First-principles data

Formula; Symmetry; System; Theory; Electron conductivity effective mass at 300 K and a carrier concentration of 10¹⁹ cm⁻³ [m0]; Peak thermoelectric power factor (PF) for electrons at 300 K with a constant relaxation time of 10 fs [μW/(cm K²)]; Best-axis power factor S²σ at optimal electron doping at 300 K for a relaxation time of 10 fs [μW/(cm K²)]; m*_cond (10¹⁹ holes/cm³, 300 K) [m0]; Peak thermoelectric power factor (PF) for holes at 300 K with a constant relaxation time of 10 fs [μW/(cm K²)]; Best-axis power factor S²σ at optimal hole doping at 300 K for a relaxation time of 10 fs [μW/(cm K²)]
Al1 Ge1 Te3; R-3; temperature: 300, doping: 19; r²SCAN with spin-orbit coupling; 0.38; 15.4; 22.1; 0.38; 13.4; 17.5